Simulation summary

[r²SCAN+D3(BJ)] MgCdI4 (R-3m, no. 166), substitutional aluminum impurity at the cadmium site, 1 in 4 (remark: doubtful: the moment doesn't fit the electron count, so bands are partly filled on this k-mesh): theoretical widest gap near the Fermi level = 1.668 eV, theoretical gap between filled and empty levels = 0.000 eV
[DFT-r2SCAN] In3AsSSe2 (Pmn2_1, no. 31), substitutional silicon impurity at the arsenic site, 1 in 4: theoretical widest gap near the Fermi level = 0.340 eV, theoretical gap between filled and empty levels = 0.000 eV
[DFT (LDA)] RbNiC2N2Br (I4/mmm, no. 139): theoretical widest gap near the Fermi level = 0.445 eV, theoretical gap between filled and empty levels = 0.445 eV
[DFT-HSE06] MgCdZnSe3 (Imm2): theoretical widest gap near the Fermi level = 2.322 eV, theoretical gap between filled and empty levels = 2.322 eV
[DFT (LDA)] Fr2NaTlF6 (Fm-3m, no. 225), neutral vacant francium site, 40-atom cell: theoretical widest gap near the Fermi level = 3.617 eV
[DFT-HSE06] CdB2GeO6 (R-3, no. 148), substitutional indium impurity at the boron site, 1 in 8: theoretical widest gap near the Fermi level = 4.520 eV, theoretical gap between filled and empty levels = 4.520 eV
[TPSS] Be4SeTe3 (P-4m2), As substituting for Se, 1 in 8: theoretical widest gap near the Fermi level = 1.962 eV, theoretical gap between filled and empty levels = 0.000 eV
[DFT-PBEsol] MgCdIn4O8 (C2/m, no. 12), neutral vacant indium site (4-fold site), 28-atom cell: theoretical widest gap near the Fermi level = 0.384 eV, theoretical gap between filled and empty levels = 0.000 eV
[DD-r²SCANH] ScPbIO6 (P312, no. 149), neutral copper interstitial defect, 27-atom cell (remark: doubtful: a hybrid seldom loses a moment, so this one has probably kept a false state from its start): theoretical widest gap near the Fermi level = 1.827 eV, theoretical gap between filled and empty levels = 0.000 eV, net spin moment of the cell = 0.000 μB, largest spin moment on one atom = 0.000 μB
[DFT (LDA)] MgPb3S4 (R-3m), neutral S vacancy (next to 6 Pb), 32-atom cell: theoretical widest gap near the Fermi level = 0.365 eV, theoretical gap between filled and empty levels = 0.365 eV
[DFT-HSE06] LiCoSO4F (P-1), Mn substituting for Co (site 1 of 2), 1 in 4: theoretical widest gap near the Fermi level = 4.526 eV, theoretical gap between filled and empty levels = 4.526 eV, net spin moment of the cell = 14 μB, largest spin moment on one atom = 4.428 μB
[DFT-PBEsol] Pb3Cd5S6Te2 (Cm, no. 8), neutral vacant cadmium site (site 4 of 5), 32-atom cell: theoretical widest gap near the Fermi level = 1.093 eV, theoretical gap between filled and empty levels = 1.093 eV